Computed values

## Ta(NMe2)5 adsorbed on fluorinated bixbyite In2O3(111), with 3.4 bridging F per nm², intact molecule, surface coverage 0.56 nm^-2
HSE06-D3//r2SCAN+rVV10 results
remark: not checked against measurements; a bond of the surface opens
adsorption energy (negative if bound): -2.03 eV

## S/GaN(10-10) (single adatom, bare surface)
PBEsol results
remark: not checked against measurements
adsorption energy from the free atom (negative if bound): -3.555 eV

## indium gallium oxide (amorphous, 1 In per 2 Ga), O atom (bonded to 1 In and 2 Ga; 3.65 Å from the defect) at an O vacancy (charge +2; the missing O was bonded to 1 In and 2 Ga; nearest metals Ga at 1.8 Å, In at 2.1 Å, Ga at 2.6 Å, Ga at 3.2 Å and In at 3.3 Å)
r²SCAN results
remark: not checked against measurements; a learned potential made the glass; includes a lasting rearrangement of the glass; without the cell's charged background, about 0.2 eV higher per unit of positive charge; with the core hole its sign may differ
initial-state O 1s binding-energy shift (relative to its element's mean in the defect-free film): 0.12 eV
initial-state O 1s binding-energy shift (relative to the same atom without the defect): 0.07 eV

## ScSi(010) slab with one P atom substituted at the Si site 2.1 Å below its Sc-terminated surface, cell axes ordered c < a < b
r2SCAN+rVV10 on rescaled rev-vdW-DF2 geometries results
remark: the same calculation in rev-vdW-DF2 missed its lab check on pure metals; run without spin, though it may be magnetic; reference state: run without spin, though it may be magnetic
segregation energy (from the like site 5.4 Å deep, negative if this site is favored): 0.03 eV

## InAl3As4 (P-43m), O on As's site, an ordered alloy
DD-RSH-CAM results
remark: this method missed its lab check
transition level above valence band (+1/-1): 1.08 eV
transition level below conduction band (+1/-1): 1.17 eV

## Al1 Rh1 (Pm-3m), In diffusing by the vacancy mechanism, substitutional on the Al site, paired with V_Al
RPBE on r2SCAN geometries results
remark: not checked against measurements; activation energies built on it missed their lab check
migration barrier (in all three dimensions): 1.94 eV
top of the highest hop in which the guest moves (above the lowest guest-vacancy pair): 1.94 eV

## 3C-SiC (F-43m), C on Si's site next to C on Si's site, 3C polytype, charge +1, spin 1/2, about Cs symmetry, nucleus: C with 4 Si at 1.88 to 1.89 Å, 2.93 Å from the atom with the most spin, mean of 2 alike
r2SCAN on HSE06 geometries results
net spin on the atom (in its Voronoi cell): 0.037 electrons

## fluorinated (-111) facet of m-HfO₂ (θ_F = 18.3 nm⁻²), surface F atom (bonded to 2 Hf; 0.3 Å below the adsorbate-free surface's top heavy atom; one of 2 alike) beside intact adsorbed AlCl3, surface concentration Γ = 0.76 nm⁻²
r2SCAN on r2SCAN+rVV10 geometries results
remark: the surface is metastable, as it has a lower form; a bond of the surface opens
Bader charge of F (ground state): -0.72 e
Bader charge of F (with the core hole, counting its charge): 0.00 e
range of the initial-state F 1s shifts over the like atoms (highest less lowest): 0.24 eV

## Hf1 O4 Zr1 (Pc), La dopant on a Hf site paired with an Al dopant on a Zr site, polar orthorhombic phase, Hf and Zr in alternate (001) planes, charge -1, spin 1/2, about C1 symmetry, nucleus: O with 1 Al at 1.88 Å, 1 Hf at 2.11 Å, 1 O at 2.11 Å and 1 La at 2.49 Å, with the most spin
r2SCAN on HSE06 geometries results
remark: this charge is never the stable one; in a test radical the isotropic part was over 25% off the all-electron value
isotropic ¹⁷O hyperfine coupling a: -80.1 MHz
axial ¹⁷O hyperfine coupling b (A∥ = a + 2b): -75.1 MHz

## decomposition of surface-bound CF₂C(O)CC(CF₃)O to surface-bound CF₃C(O)CC(CF)O and fluorine adatom on Rh(100)
harmonic transition-state theory on RPBE//rev-vdW-DF2 results
log10 of the forward rate constant in s⁻¹ (200 °C): 9.1
log10 of the forward rate constant in s⁻¹ (300 °C): 9.9
log10 of the forward rate constant in s⁻¹ (400 °C): 10.4
log10 of the backward rate constant in s⁻¹ (300 °C, per site at unit coverages): 2.4

## defect complex V_O + 2 H near the heterointerface of a monoclinic HfO₂(001) film on amorphous SiO₂, distance to interface 1 = 0.2 Å, in m-HfO₂
TASK results
remark: one site in one model; a metastable level in HSE06; a nearby site is lower; a lower state of another sort isn't counted; includes a wider rearrangement of the stack; the same calculation in HSE06 missed its lab check
transition level above valence band of monoclinic HfO2 (+2/+1): 4.25 eV

## Mg1 O1 (Fm-3m), Tc dopant on a Mg site, charge -1, atom: Mg with 6 O at 1.98 to 2.11 Å, 4.2 Å from the defect
r2SCAN ΔSCF results
remark: such values missed their lab check, which had only other elements; the frozen core may make Mg's shifts 10 to 20% too large
core-level Mg 2p binding-energy shift (relative to the perfect crystal): -0.53 eV
initial-state part of the Mg 2p shift (relative to the perfect crystal): -0.47 eV
final-state (screening) part of the Mg 2p shift (relative to the perfect crystal): -0.06 eV